LaY<sub>3</sub>Ag<sub>4</sub>Te<sub>8</sub> [P1, No. 1] was studied in HISS, where its reciprocal of the direction-averaged inverse hole effective mass equals 0.415 m₀ and its enthalpy of mixing ΔH<sub>mix</sub> from the P212121 end members YAgTe<sub>2</sub> and LaAgTe<sub>2</sub> equals 3.521 meV/atom.